rev-vdW-DF2 gives *SiF₂I → *SiF₂ + *I on the Si/Ti-terminated Ti₅Si₃(0001) facet (remark: not checked against measurements; the program warned about an electronic state) a reaction energy at infinite separation of the adsorbed species of -1.37 eV. HSE06-D3(BJ)//r²SCAN+rVV10 gives the reaction CH3* + H* → CH4(g) (recombinative desorption) at two bonded surface atoms (In-CH3 and N-H) on otherwise bare InN(10-10) (1.61 nm² cell) (remark: not checked against measurements) a reaction energy including product desorption of 1.72 eV, a pre-desorption reaction energy (to adsorbed products) of 1.43 eV and a desorption energy of the gas-phase product of 0.29 eV. RPBE//rev-vdW-DF2 predicts that the reaction N2O* → NO* + N* on Mo(110) precovered with 4.5 N(CH3)2 per nm² (1.12 nm² cell) (remark: not checked against measurements; an adsorbed state may be short-lived; it may split as it lands; the layer rearranges into a higher form than its reference, and a lower one may exist) has a reaction energy at infinite separation of the adsorbed species of -2.18 eV. r²SCAN+rVV10//rev-vdW-DF2 gives MeCpH* → (MeCp)* + H* on the (100) facet of iridium (MeCpH: 1-methylcyclopentadiene) (remark: not checked against measurements) a reaction energy at infinite separation of the adsorbed species of -0.86 eV.